With DFT-PBEsol, we obtain for the band of the O-H stretch of OH bonded to two Al (the lower in wavenumber of 2 such; one mode per cell) at the reacting site before the step Ru(chd)(CO)3 → Ru(chd)(CO)2* + CO (chd = 1,3-cyclohexadiene) on hydroxylated α-Al₂O₃(0001) with a bridging OH density of 15.3 nm⁻² (1.4 nm² surface cell) (remark: not checked against measurements; rough, from few k-points) an IR band intensity per simulation cell (sum over both field directions parallel to the surface) of 27 km/mol.
Calculations on an unsaturated bond on a Ga atom bonded to three N atoms, close to the interface of SiO₂ on GaN(11̄00) (0.7 Å into the GaN from interface 1, total charge +1, reaction: Ga-H + H on an anion → bare Ga + H2) with HISS (remark: one path at one site in one model; the H2 is bound to the site; not checked against measurements) yield an activation energy of the forward reaction of 0.36 eV, a reverse barrier of 0.09 eV and a reaction energy, ΔE of 0.27 eV.
Calculations on W_Zr in baddeleyite (O₂Zr) (charge 0, spin 1, about C1 symmetry, nucleus: W with 7 O at 2.02 to 2.20 Å, part of the defect and with the most spin) with DFT-HSE06 (remark: transition-metal guests' couplings missed their lab check; much of the isotropic part may be the PAW potential's error; the PAW potential made test molecules' isotropic parts too large; the orbital term is left out, and may be large; the isotropic part lacks core polarization; in a test radical the isotropic part was over 25% off the all-electron value) yield a tungsten-183 isotropic HFCC of -177 MHz.
Calculations on a Hf atom (bonded to 7 O at 1.98 to 2.68 Å and 1 H at 2.04 Å; bonded to the added H; 0.8 Å into the orthorhombic Hf0.5Zr0.5O2 from the interface) at an O vacancy with added H (charge +1; 0.8 Å into the orthorhombic Hf0.5Zr0.5O2 from the interface) in a stack of orthorhombic Hf0.5Zr0.5O2(100) on amorphous SiO2 with HSE06 ΔSCF (remark: atoms' shifts narrowly missed their lab check; one small model of the interface; the alloy is an ordered stand-in; the frozen core made Hf's shifts 21% too large in test molecules) yield a XPS binding-energy shift of Hf 4f from the same atom's defect-free value of 0.44 eV.
With optB86b-vdW on r²SCAN geometries, we obtain for Ag migration by the vacancy mechanism in MoC in P-6m2 (on Mo's site, paired with a vacancy of Mo) (remark: the same calculation in r2SCAN missed its lab check) an Ea for diffusion at constant cv of 2.47 eV.
With transition-state theory on r²SCAN+rVV10, we obtain for the reaction OH* + N2H4 → NHNH2* + H2O (surface group's replacement) on hydroxylated anatase TiO2(001), with 4.7 terminal OH per nm² (1.28 nm² cell) (remark: not checked against measurements; a barrierless path may exist; the products lie above the transition state) a log10 of the rate coefficient in s⁻¹ for crossing the barrier out of the adsorbed state at 400 °C of 8.0.
Calculations on the reaction tmm* → CH2C(CH)CH2* + H* on Al/Cu-terminated η2-CuAl(001) (axes b < c < a) (tmm: trimethylenemethane) with harmonic transition-state theory on r²SCAN+rVV10//rev-vdW-DF2 (remark: the same calculation in rev-vdW-DF2 missed its lab check on barriers) yield a log10 k_fwd (s⁻¹) at 200 °C of -5.4, a log10 k_fwd (s⁻¹) at 300 °C of -2.2, a log10 k_fwd (s⁻¹) at 400 °C of 0.1 and a log10 of the site-normalized backward rate constant in s⁻¹ at unit coverages, 300 °C of 5.2.
Calculations on Fe_Al in wurtzite AlN in P6₃mc (charge -1, spin 2, about Cs symmetry, nucleus: Al with 4 N at 1.84 to 1.91 Å, 3.09 Å from the atom with the most spin) with DFT-HSE06 yield a quadrupole coupling constant CQ(²⁷Al) of -4.44 MHz, a η of 0.59, a net spin within the atom's Voronoi cell of 0.005 electrons, a site-projected net spin of s character (PAW sphere) of 0.001 electrons, a p-projected spin magnetization within the atom's PAW sphere of 0.002 electrons and an integrated d spin density inside the atomic PAW sphere of 0.001 electrons.
Calculations on the band of the O-H stretch of OH bonded to Hf (the 3rd highest in wavenumber of 3 such; one mode per cell) at the reacting site before the step Hf-O-H* + Ti(OMe)4 → Hf-O-Ti(OMe)3* + MeOH (earlier: HfCl4 binds at O-H and loses Cl as HCl, then H2O replaces the grafted group's Cl with OH, releasing HCl (three times)) on hydroxylated (101) face of α-cristobalite SiO₂ with 4.9 OH nm⁻² present as single silanols (1.6 nm² surface cell) with rev-vdW-DF2 (remark: such values missed their lab check in r2SCAN+rVV10) yield a harmonic vibrational wavenumber ν̃ of 3683 cm^-1.
Calculations on B on Ge's site next to a vacancy of Ge in zinc-blende SiGe in F-43m (an ordered alloy, net spin 0 μB at charge -1 and 1 μB at charge -2, in a metastable form at charge -1) with HISS (remark: the same atoms are lower as another defect; the spin is unsure; the pair isn't bound at some charges; such barriers missed their lab check, and real ones can be far lower) yield a non-radiative hole-capture barrier by Marcus theory, starting from charge state -2 of 0.43 eV.
Calculations on the ligand transfer O* + Hacac → O-H* + acac*, which hands acac to a top Ni atom (originally bonded to 5 O) on bare NiO(100) (1.38 nm² cell) with r²SCAN+rVV10 yield a zero-point correction to the adsorption energy before reaction of 0 eV and a ZPE correction to the reaction energy (separated reactants → product) of -0.02 eV.
Calculations on the (Mn_Ga + Nᵢ) complex in wurtzite GaN in P6₃mc (charge +1, spin 2, about Cs symmetry, nucleus: N with 1 N at 1.27 Å, 1 Mn at 1.83 Å and 1 Ga at 1.89 Å, part of the defect, 1.83 Å from the atom with the most spin) with r²SCAN on HSE06 geometries (remark: a state with opposed spins is lower; not HSE06's ground state; in a test radical the isotropic part was over 25% off the all-electron value) yield a ¹⁴N Fermi contact hyperfine constant of 6.79 MHz and a nitrogen-14 anisotropic hyperfine parameter (A∥ − a)/2 of 5.56 MHz.
With HISS + one-dimensional multiphonon theory with HSE06 coupling, we obtain for the (C_Si + C_Si) complex in beta-N₄Si₃ (spin-polarized, total moment 1 μB at charge state -1 and 0 μB at charge state -2, not the lowest-energy structure but a metastable one at charge state -2) (remark: one charge is never the lowest (negative U); depends on where the coupling is taken; such values missed their lab check badly, and real capture can be far faster) a σn(T = 300 K) for direct multiphonon capture of an electron at a defect of charge -1 of 5.1e-18 cm².
Calculations on the gas-phase reaction Cr(iPr-amd)3 → Cr(iPr-amd)2 + iPr-amd (iPr-amd: N,N'-diisopropylacetamidinato) with a collision-limit estimate on ωB97M(2)//PBE0-D3(BJ) (remark: not checked against measurements) yield an upper bound on log10(k∞/s⁻¹) at 400 °C of -1.6.
With DFT-HSE06, we obtain for Tc_Sn in rutile O₂Sn (charge 0, spin 3/2, about D2h symmetry, nucleus: O with 1 Tc at 2.02 Å and 2 Sn at 2.07 Å, 2.02 Å from the atom with the most spin, mean of 4 alike) a smallest-magnitude principal value of the ¹⁷O hyperfine tensor of 1.27 MHz, a ¹⁷O principal hyperfine coupling constant (middle by magnitude) of 4.79 MHz, an oxygen-17 hyperfine interaction tensor eigenvalue farthest from zero of -5.70 MHz and a core contribution to the ¹⁷O Fermi contact term of 2.09 MHz.
Calculations on IrCl₃* → IrCl₂* + Cl* on Ir(111) precovered with 15.5 Zn/nm² (supercell area of 1.03 nm²) with r²SCAN+rVV10//rev-vdW-DF2 (remark: the same calculation in rev-vdW-DF2 missed its lab check on clean surfaces' barriers; it may split as it lands) yield an energy barrier for the surface reaction from the adsorbed initial state of 0.10 eV.
With DFT-r2SCAN, we obtain for the (Li_Ga + Si_Ga) complex in monoclinic Ga₂O₃ (charge state -1, at two Ga sites coordinated by 4 O at 1.84–1.87 Å and 6 O at 1.94–2.07 Å, respectively) a QTAIM charge of a single O atom 2.8 Å away from the defect centre of -1.50 e, a QTAIM charge of a single O atom 3.0 Å away from the defect centre of -1.51 e, a QTAIM charge of a single O atom 3.1 Å away from the defect centre of -1.31 e, a QTAIM charge of a single O atom 3.3 Å away from the defect centre of -1.31 e, a QTAIM charge of a single O atom 3.7 Å away from the defect centre of -1.31 e and a q_Bader(Ga) for one atom 4.0 Å from the defect center (lower of 2 distinct values at this distance) of 1.91 e.
Calculations on a Ga atom (bonded to 5 O at 1.90 to 2.10 Å) in In-Ga-O in the amorphous phase (In:Ga at. ratio 2:1) (defect-free quenched configuration #5) with HSE06 on r²SCAN geometries (remark: such values missed their lab check; a learned potential made the glass) yield a ⁷¹Ga NMR quadrupolar coupling parameter C_Q of 11.1 MHz.
With PBE0-D3(BJ) on r²SCAN+rVV10 geometries, we obtain for the reaction Mg-O + HCl → Mg-Cl + H-O of one molecule with one Mg-O bond in glassy MgSiO₃ (one 1.88 Å Mg–O bond selected for low product energy, attacked Mg with 4 O neighbours, leaving O with 1 Si and 2 Mg neighbours at 118° and 119° to the bond) (remark: the same calculation in r2SCAN+rVV10 missed its lab check on reaction energies; a learned potential made the glass; other bonds change too; the search is unsure in glasses with a metal; the molecule splits at another bond first; the attacked bond doesn't fully break) an energy of reaction from the separated gas molecule and glass, negative when energetically favored of -1.73 eV.
Calculations on an O atom (bonded to 2 In, 1 Ga and 1 Zn; 3.39 Å from the defect) at interstitial H (charge +1; as a hydroxyl; nearest metals Ga at 2.4 Å, In at 2.6 Å, Ga at 2.7 Å, Ga at 3.1 Å and Ga at 3.2 Å) in amorphous phase of In-Ga-Zn-O with 3:2:1 cation stoichiometry with LAK on r²SCAN geometries (remark: such values missed their lab check; a learned potential made the glass; includes a lasting rearrangement of the glass; the sign means little, as η is near 1) yield a ¹⁷O quadrupole coupling constant (C_Q) of -3.89 MHz.
With PBEsol on HSE06 geometries, we obtain for a Si dangling bond (backed by three N) with Al in place of the Si (charge +2; 1.4 Å into the amorphous Si3N4 from the interface; nearest its centre are Al at 0.0 Å, N at 1.8 Å and N at 1.9 Å) in a stack of Si₃N₄ with an overlayer of SiO₂ (remark: atoms' shifts narrowly missed their lab check; one small model of the interface; atoms move off their sites) a defect-induced initial-state ΔEB(N 1s) for one atom at a distance of 1.8 Å from the defect center of 0.45 eV, a defect-induced initial-state ΔEB(N 1s) for one atom at a distance of 1.9 Å from the defect center of 2.63 eV, an initial-state N 1s BE shift due to the defect for the atom with the lower of 2 distinct values 2.0 Å from its center of 2.74 eV, an initial-state N 1s core-electron binding energy shift (ΔCEBE) induced by the defect on one atom lying 2.0 Å from its centre, the higher in value of 2 classes at that radius of 3.86 eV, a defect-induced initial-state ΔEB(Si 2p) for one atom at a distance of 2.7 Å from the defect center of 1.81 eV and a defect-induced initial-state ΔEB(N 1s) for one atom at a distance of 2.9 Å from the defect center of 2.71 eV.
With r²SCAN+rVV10, we obtain for polar o-Hf₀.₅Zr₀.₅O₂ co-doped on the cation sublattice with Ca (3.12%) and Ta (6.25%) (fully relaxed Zr₁₅Hf₁₄Ta₂CaO₆₄ supercell, one special quasi-random structure) a mean static k value at fixed strain of 23.4, a static dielectric constant along the long a axis at fixed strain of 20.5, a clamped static relative permittivity along b of 25.5 and a static dielectric constant parallel to the polarization axis c at constant strain of 24.1.
Calculations on the aqueous cleavage of the Zr-O bond of Zr(OH)3-OZr(OH)3 (a cluster model of ZrO2) by HF2⁻ with NH4⁺ (3 further explicit waters, etchant at 1 mol/L, its parts already together, a path on which the metal first binds the new group) with r²SCAN-D4/SMD//B3LYP-D4 (remark: this method missed its lab check; includes the metal's uptake of water; the metal may hold too few waters; forms with a further bridge, which can be much lower, were left out) yield a Gibbs free energy of the product complex relative to the separated reactants at 25 °C of -125.9 kJ mol⁻¹.
With LC-ωPBE-D3(BJ)/SMD//B3LYP-D4, we obtain for HF attack on a Si(OH)₂F-OSi(OH)₃ cluster representing SiO₂ with Si–O bond rupture in aqueous medium (associative pathway, 2 additional explicit waters, etchant concentration 1 mol/L) (remark: this method missed its lab check; the change with temperature is unreliable) a common logarithm of the transition-state theory (TST) rate per bond per second in 1 molar etchant at 80 °C of 4.3.